DFT results

| Compound | Symmetry | Case | Functional | Remark | Result |
|---|---|---|---|---|---|
| hexagonal Hf-Rh-Ga compound HfRhGa | P-62m | - | OFR2 | doubtful | density of states within about 0.2 eV of the Fermi level 0.586 states/eV per atom |
| NbWGe2Si2 | C2/m | - | v2-sregTM | - | density of states within about 0.2 eV of the Fermi level 0.257 states/eV per atom |
| rhombohedral CaSb2RuO6 | R3 | [0001] axis strained by -4.5%, remaining dimensions unchanged | OFR2 | - | density of states within about 0.2 eV of the Fermi level 0.404 states/eV per atom; spin polarisation near the Fermi level -93.04 %; largest spin moment on one atom 1.274 μB |
| Pb2FeTaO6 | P4/mmm | - | r2SCAN meta-GGA | not the ground state | density of states within about 0.2 eV of the Fermi level 0.107 states/eV per atom; spin polarisation near the Fermi level -62.61 % |